[hybrid DFT (HSE06)] O vacancy with added N near the amorphous ZrO2/amorphous Al2O3 interface, distance from interface 1 into the amorphous Al2O3: 0.1 Å (remark: one site in one model): total spin moment in charge state +3 = 0.00 μ_B, minimum bond length at the N atom (N–O bond), charge state +3 = 1.387 Å, q_IAO(N), charge state +3 = -0.15 e
[hybrid DFT (HSE06)] an O vacancy with added 2 H near the interface of monoclinic HfO2(001) on amorphous SiO2, 2.5 Å into the monoclinic HfO2 from interface 1 (remark: one site in one model): total spin moment in charge state -1 = 1 μ_B, max. Hirshfeld spin per atom (Hf, q = -1) = 0.33 μ_B
[hybrid DFT (HSE06)] V_C near the interface of SiO2 on the 4H polytype of SiC, (1-100) face, 4-fold Si-coordinated site in 4H-SiC, 1.2 Å away from interface 2 (remark: one site in one model): total spin moment in charge state +2 = 0.00 μ_B, shortest Si···Si separation across the vacancy, charge state +2 = 3.01 Å
[hybrid DFT (HSE06)] N-on-O substitution close to the Al2O3/GaN(0001) heterointerface, GaN(000-1)/a-Al2O3, N face, interface 2, 1.8 Å into a-Al2O3, site coordinated by 3 Al (remark: one site in one model; the defect moves or rebonds away from this site): total spin moment in charge state -1 = 0.00 μ_B, minimum bond length at the N atom (N–H bond), charge state -1 = 1.026 Å, q_IAO(N), charge state -1 = -1.00 e